We ran r²SCAN on CdIr2F12 (C2/c, no. 15) and found that its mean Bader charge on cadmium atoms is 1.58 e, its mean Bader charge on iridium atoms is 2.52 e and its mean Bader charge on fluorine atoms is -0.55 e. We ran r²SCAN+rVV10 on Ba7I2Cl12 (P-6, no. 174) and found that its Bader volume averaged over Ba sites is 26.2 Å3, its Bader volume averaged over I sites is 51.6 Å3 and its Bader volume averaged over Cl sites is 30.1 Å3. We ran r²SCAN on Ca2Mn2O2SeS (Cm, no. 8) and found that its Bader volume averaged over Ca sites is 13.1 Å3, its Bader volume averaged over Mn sites is 13.4 Å3, its Bader volume averaged over O sites is 16.1 Å3, its Bader volume averaged over Se sites is 34.1 Å3 and its Bader volume averaged over S sites is 31.1 Å3. When AgTi4S8 (F-43m, no. 216) is calculated with r²SCAN, the volume-normalised absorption cross-section of a small spherical particle in water over 400–700 nm is 15 μm²/μm³ and the volume-normalised absorption cross-section of a small spherical particle in water over 700–1350 nm is 4.7 μm²/μm³.